Formula & System & Theory & Remark & Result \\
\hline
amorphous In-Zn oxide (In:Zn = 1:2) & In atom (bonded to 5 O; 3.85 Å from the defect) at an O vacancy (charge 0; the missing O was bonded to 2 In and 1 Zn; nearest metals Zn at 1.6 Å, In at 1.7 Å, In at 1.8 Å, In at 3.3 Å and Zn at 3.6 Å) & HSE06 on r2SCAN geometries & such values missed their lab check, which had only other elements; a learned potential made the glass & C_Q(¹¹⁵In) 210 MHz \\
sapphire (Al$_{2}$O$_{3}$) & gallium–vacancy defect pair ($\mathrm{Ga_{Al}}$–$\mathrm{V_{Al}}$), charge -1, spin 1, about C1 symmetry, nucleus: O with 4 Al at 1.86 to 2.01 Å, 2.5 Å from the atom with the most spin & DD-PBE0 on HSE06 geometries & the sign means little, as η is near 1 & ¹⁷O quadrupole coupling constant -1.06 MHz \\
amorphous gallium zinc oxide with an atomic Ga:Zn ratio of 5:1 & O atom (bonded to 3 Ga; 2.63 Å from the defect) at an O vacancy (charge +2; the missing O was bonded to 3 Ga; nearest metals Ga at 1.5 Å, Ga at 2.0 Å, Ga at 2.8 Å, Ga at 3.0 Å and Ga at 3.4 Å) & r²SCAN & not checked against measurements; a learned potential made the glass; without the cell's charged background, about 0.2 eV higher per unit of positive charge; with the core hole its sign may differ & O 1s binding energy shift in the initial-state approximation, relative to the O mean in the pristine film -0.16 eV; initial-state O 1s core-level binding energy shift relative to the same atom in the defect-free structure 0.07 eV \\
Si$_{3}$H$_{8}$* → SiH$_{3}$SiHSiH$_{3}$* + H* step on Si-terminated TaSi$_{2}$(10$\bar{1}$2) at a N(CH$_{3}$)$_{2}$ precoverage of 3.9 nm⁻² & 1.53 nm² cell & optB88-vdW//rev-vdW-DF2 & the same calculation in rev-vdW-DF2 missed its lab check on clean surfaces' barriers; the saddle has no imaginary mode on a rigid slab; the layer rearranges into a higher form than its reference, and a lower one may exist; the saddle is mainly another motion than the bond's breaking; it binds differently on the clean surface & TS energy shift, covered minus clean surface, gas-referenced 1.24 eV \\
the gas-phase protolysis Ta(CH3)3Cl2 + HI → Ta(CH3)3ClI + HCl & - & transition-state theory with Eckart tunneling on ωB97M-V//ωB97X-D3(BJ) & this method missed its lab check on rates & log10 of the per-collision reaction probability at 100 °C in the high-pressure limit -13.9; log10 of the per-collision reaction probability at 200 °C in the high-pressure limit -11.8; log10 of the per-collision reaction probability at 300 °C in the high-pressure limit -10.4; log10 of the per-collision reaction probability at 400 °C in the high-pressure limit -9.4 \\
amorphous indium gallium oxide with an atomic In:Ga ratio of 2:1 & In atom (bonded to 5 O; 2.98 Å from the defect) at an O vacancy holding two H (charge +2; as one H on metal and a hydroxyl; the missing O was bonded to 1 In and 2 Ga; nearest metals Ga at 2.0 Å, Ga at 2.1 Å, In at 2.4 Å, In at 3.0 Å and Ga at 3.7 Å) & LAK on r2SCAN geometries & such values missed their lab check, which had only other elements; a learned potential made the glass & C_Q(¹¹⁵In) -253 MHz \\
wurtzite Zn$_{0.67}$Mg$_{0.33}$O(0001) capacitor with B-terminated TiB$_{2}$(0001) electrodes under short-circuit boundary conditions & 8 cation planes thick, ordered alloy with zigzag chains of the rarer cation, AlB2-type TiB2 strained to fit the film, abrupt single-domain model & r2SCAN+rVV10 & not checked against measurements; the electrode is strained by up to 7.3%; an electrode reconstructed; carriers spilled into the film in r2SCAN+rVV10, so barriers and fields reflect a pinned band edge, not the interface & zero-field OOP polarization of the mid-film geometry (layered-hexagonal ref.) 88.6 μC/cm2; D (mid-film) 93.3 μC/cm2 \\
Zn and Ge co-doped wurtzite AlN (12.5% and 12.5% of cation sites, respectively) & stress-free, one quasi-random Al36Zn6Ge6N48 cell, uniform polarization reversal through the layered hexagonal structure & HSE06 on r2SCAN+rVV10 geometries & not checked against measurements & polarisation switching barrier 296.3 meV per formula unit \\